DFT results

formula, case, functional, remark, isotropic hyperfine constant A_iso of ¹¹⁵In [MHz], smallest-magnitude principal value of the ¹¹⁵In hyperfine tensor [MHz], middle eigenvalue of the In-115 hyperfine matrix (ordered by magnitude) [MHz], ¹¹⁵In hyperfine coupling tensor principal component (largest in magnitude) [MHz]
a-InGaZnO4 (cooling rate 270 K/ps), "In atom (neighbours O at 2.06, 2.12, 2.15 and 2.16 Å; nearest metal Zn at 2.82 Å; 2.1 Å from the defect) at an O vacancy holding one H (charge 0; as H on metal; the missing O was bonded to 1 In, 1 Ga and 1 Zn; nearest metals Zn at 1.7 Å, In at 2.1 Å, Ga at 2.5 Å, Zn at 3.2 Å and Zn at 3.5 Å)", HSE06 on r2SCAN geometries, not checked against measurements; a learned potential made the glass; this method's Ga and In couplings were 30 to 70% too small in two measured radicals; the isotropic part lacks core polarization; this form is never the stable one in HSE06, 1191, 1120, 1132, 1321